Calculated properties

r2SCAN meta-GGA gives a freestanding (111) thin film (t = 0.64 nm) of cubic tantalum mononitride [Fm-3m, no. 225] (5 atomic layers, both faces Ta-terminated, 300 K, current along [10-1]) (remark: not checked against measurements) a ballistic electrical conductance per unit transverse length of 5.92 G₀/nm, a Sharvin conductance per unit area of 0.722 ×10¹⁵ S/m², a ballistic conductance per unit area normalised by its bulk value of 0.438 and a fraction of bulk conductivity at the same constant scattering time of 0.198.
PBEsol on rescaled r²SCAN geometries predicts that a freestanding (10-11) thin film (t = 1.78 nm) of hexagonal titanium [P63/mmc, no. 194] (16 atomic layers, both faces Ti-terminated and cut 0.37 Å above the next layer, 300 K, current along [1-210]) (remark: not checked against measurements; functionals differ widely on its moments) has a ballistic Landauer conductance per unit width at μ − E_F = -0.2 eV of 12.8 G₀/nm, a ballistic Landauer conductance per unit width at μ − E_F = -0.1 eV of 12.1 G₀/nm, a ballistic Landauer conductance per unit width at μ − E_F = +0.1 eV of 13.8 G₀/nm and a ballistic Landauer conductance per unit width at μ − E_F = +0.2 eV of 15.8 G₀/nm.
RPBE on rescaled r²SCAN geometries gives a freestanding (0001) thin film (t = 0.89 nm) of hexagonal rhenium [P63/mmc, no. 194] (4 atomic layers, 300 K, current along [11-20]) (remark: not checked against measurements) a ballistic Landauer conductance per unit width at μ − E_F = -0.2 eV of 15.8 G₀/nm, a ballistic Landauer conductance per unit width at μ − E_F = -0.1 eV of 15.5 G₀/nm, a ballistic Landauer conductance per unit width at μ − E_F = +0.1 eV of 12.1 G₀/nm and a ballistic Landauer conductance per unit width at μ − E_F = +0.2 eV of 11.9 G₀/nm.
r2SCAN meta-GGA predicts that a freestanding (001) thin film (t = 2.86 nm) of tetragonal Al3Ru2 [I4/mmm, no. 139] (20 atomic layers, both faces Al-terminated and cut 1.26 Å above the next Ru layer, 300 K, current along [010]) (remark: not checked against measurements) has a ballistic Landauer conductance per unit width at μ − E_F = -0.2 eV of 20.2 G₀/nm, a ballistic Landauer conductance per unit width at μ − E_F = -0.1 eV of 18.8 G₀/nm, a ballistic Landauer conductance per unit width at μ − E_F = +0.1 eV of 16.9 G₀/nm and a ballistic Landauer conductance per unit width at μ − E_F = +0.2 eV of 16.0 G₀/nm.
r2SCAN meta-GGA predicts that a freestanding (101) thin film (t = 0.78 nm) of tetragonal ditantalum silicide [I4/mcm, no. 140] (12 atomic layers, both faces Ta-terminated and cut 0.34 Å above the next Si layer, 300 K, current along [1-1-1]) (remark: not checked against measurements) has a ballistic Landauer conductance per unit width at μ − E_F = -0.2 eV of 3.85 G₀/nm, a ballistic Landauer conductance per unit width at μ − E_F = -0.1 eV of 4.03 G₀/nm, a ballistic Landauer conductance per unit width at μ − E_F = +0.1 eV of 3.67 G₀/nm and a ballistic Landauer conductance per unit width at μ − E_F = +0.2 eV of 3.78 G₀/nm.
PBEsol on rescaled r²SCAN geometries predicts that a freestanding (100) thin film (t = 2.93 nm) of cubic hafnium mononitride [Fm-3m, no. 225] (13 atomic layers, 300 K, current along [001]) (remark: not checked against measurements) has a ballistic Landauer conductance per unit width at μ − E_F = -0.2 eV of 34.5 G₀/nm, a ballistic Landauer conductance per unit width at μ − E_F = -0.1 eV of 35.5 G₀/nm, a ballistic Landauer conductance per unit width at μ − E_F = +0.1 eV of 36.2 G₀/nm and a ballistic Landauer conductance per unit width at μ − E_F = +0.2 eV of 36.7 G₀/nm.
RPBE on rescaled r²SCAN geometries predicts that a freestanding (11-20) thin film (t = 0.42 nm) of trigonal Al3Pd2 [P-3m1, no. 164] (2 atomic layers, 300 K, current along [0001]) (remark: not checked against measurements) has a ballistic Landauer conductance per unit width at μ − E_F = -0.2 eV of 5.07 G₀/nm, a ballistic Landauer conductance per unit width at μ − E_F = -0.1 eV of 5.55 G₀/nm, a ballistic Landauer conductance per unit width at μ − E_F = +0.1 eV of 4.76 G₀/nm and a ballistic Landauer conductance per unit width at μ − E_F = +0.2 eV of 4.04 G₀/nm.
PBEsol + non-self-consistent spin-orbit coupling on rescaled r²SCAN geometries gives a freestanding (100) thin film (t = 0.55 nm) of orthorhombic iridium monosilicide [Pnma, no. 62] (6 atomic layers, both faces Si-terminated and cut 1.00 Å above the next Ir layer, 300 K, current along [001]) (remark: not checked against measurements; very sensitive to the Fermi level) a ballistic Landauer conductance per unit width at μ − E_F = +0.1 eV of 5.01 G₀/nm.
RPBE on rescaled r²SCAN geometries gives a freestanding (001) thin film (t = 1.14 nm) of tetragonal tantalum monophosphide [I41md, no. 109] (8 atomic layers, unlike faces with the top one Ta-terminated, with 9 N atoms/nm² adsorbed in an ordered layer on the top face, 300 K, current along the less conductive in-plane <100> axis) (remark: not checked against measurements) a ballistic Landauer conductance per unit width at μ − E_F = -0.2 eV of 7.13 G₀/nm, a ballistic Landauer conductance per unit width at μ − E_F = -0.1 eV of 6.54 G₀/nm, a ballistic Landauer conductance per unit width at μ − E_F = +0.1 eV of 3.59 G₀/nm and a ballistic Landauer conductance per unit width at μ − E_F = +0.2 eV of 2.86 G₀/nm.
r2SCAN meta-GGA predicts that a freestanding (100) thin film (t = 3.9 nm) of cubic AlPt [P213, no. 198] (32 atomic layers, both faces Al/Pt-terminated and cut 0.92 Å above the next Al/Pt layer, 300 K, current along the less conductive in-plane <100> axis) (remark: not checked against measurements) has a ballistic Landauer conductance per unit width at μ − E_F = -0.2 eV of 14.4 G₀/nm, a ballistic Landauer conductance per unit width at μ − E_F = -0.1 eV of 9.79 G₀/nm, a ballistic Landauer conductance per unit width at μ − E_F = +0.1 eV of 8.02 G₀/nm and a ballistic Landauer conductance per unit width at μ − E_F = +0.2 eV of 8.20 G₀/nm.
PBEsol on rescaled r²SCAN geometries predicts that a free-standing 0.35 nm thick (111) film of AuAl2 [Fm-3m] (3 atomic layers, both faces Al-terminated and cut 0.87 Å above the next Au layer, 300 K, current along [1-21]) (remark: not checked against measurements) has a ballistic Landauer conductance per unit width at μ − E_F = -0.2 eV of 4.55 G₀/nm, a ballistic Landauer conductance per unit width at μ − E_F = -0.1 eV of 4.53 G₀/nm, a ballistic Landauer conductance per unit width at μ − E_F = +0.1 eV of 4.32 G₀/nm and a ballistic Landauer conductance per unit width at μ − E_F = +0.2 eV of 3.78 G₀/nm.
r2SCAN meta-GGA gives a freestanding (100) thin film (t = 2.29 nm) of cubic zirconium mononitride [Fm-3m, no. 225] (10 atomic layers, 300 K, current along [001]) (remark: not checked against measurements) a ballistic electrical conductance per unit transverse length of 28.7 G₀/nm, a Sharvin conductance per unit area of 0.971 ×10¹⁵ S/m², a ballistic conductance per unit area normalised by its bulk value of 0.925 and a fraction of bulk conductivity at the same constant scattering time of 0.833.